Simulation summary

formula; space group; case; functional; remark; result
cubic AuRuNb6; Pm-3; Li_Au defect, substituted fraction x = 1/4; rev-vdW-DF2; -; density of states within about 0.4 eV of the Fermi energy 0.831 states/eV per atom
orthorhombic RuW3Ta4; Pmmm; neutral V_W defect (site 2 of 2), 32-atom host supercell; HSEsol; -; density of states within about 0.4 eV of the Fermi energy 0.491 states/eV per atom
Na2MoWIn4F12; I4/mmm; -; DFT-r2SCAN; doubtful: two programs disagree under PBEsol; "density of states within about 0.4 eV of the Fermi energy 0.086 states/eV per atom; DOS spin polarization near EF 81.27 %; maximum atom-resolved spin moment 2.525 μ_B"
cubic Ru6Nb2B; Fm-3m; W_Nb defect, substituted fraction x = 1/8; DFT-r2SCAN; doubtful: the average over energy may be far from the value at the Fermi level itself, and can even change the other way; density of states within about 0.4 eV of the Fermi energy 0.627 states/eV per atom